DFT results

4H-SiC in P63mc, Ni on C's site, on the 2a site with 4 Si neighbours at a mean 1.89 Å / HSE06 (remark: less sure for a partly filled d or f shell; a charge may not be stable; the host's gap may be too narrow; this method missed its lab check) / (-1/-2) CTL above the VBM 3.12 eV / (-1/-2) CTL below the CBM 0.02 eV
Pca21-phase Hf₀.₅Zr₀.₅O₂ with tin on 6.25% of its cation sites and charge-uncompensated vacancies on 3.12% of its O sites, 0 GPa, one Hf₁₅Zr₁₅Sn₂O₆₂ quasirandom supercell, spatially uniform +P to −P switching, tetragonal pathway / LDA (remark: the same calculation in r2SCAN+rVV10 missed its lab check; the tetragonal structure is distorted; real films switch at far lower fields) / E_c,int from the path's maximum slope, forward direction 11.7 MV/cm / intrinsic coercive field from the maximum slope of the switching path, backward 7.3 MV/cm
gas-phase reaction Si(CH3)2(N(CH3)2)2 + Si(O)(OSiH3)3 → Si(CH2)(CH3)(N(CH3)2)2 + Si(OH)(OSiH3)3, second reactant: a molecular model of a non-bridging oxygen, which is an Si-O radical; surface modeled: silica / PW6B95-D3(BJ)//ωB97X-D3(BJ) (remark: not checked against measurements) / activation enthalpy ΔH‡ at 298 K for the doublet pathway from isolated reactants -40.5 kJ mol⁻¹
Si(100)-(2×1), with one H on each dimer atom, etch step H2O2(g) → H2O (near the surface, with no covalent bond to it) + O (on the site's own Si and its neighbour Si), with the surface's Si-Si parted (the first reaction of H2O2 near the Si-O back bond of (*O)(*Si)(*SiH)SiH; O inserted in one of its back bonds), 1.18 nm² cell / HSE06-D3(BJ)//r²SCAN+rVV10 (remark: not checked against measurements) / reactant adsorption energy (negative if bound) -0.30 eV / E_rxn (product minus isolated reactants) -5.65 eV